DFT results

## trigonal Al2WO6 (P-31m, No. 162), (11-20) facet
r2SCAN meta-GGA results
surface energy: 1.48 J/m2

## rhombohedral hafnium dinitride (HfN2) (R-3m, No. 166), (0001) facet
r2SCAN meta-GGA results
surface energy: 0.84 J/m2

## rhombohedral TiNb15Co16Ge12Si4 (R3m, No. 160), (10-11) facet, no spin
r2SCAN meta-GGA results
surface energy: 2.56 J/m2

## D023 titanium trialuminide, (116) facet
r2SCAN meta-GGA results
surface energy: 1.65 J/m2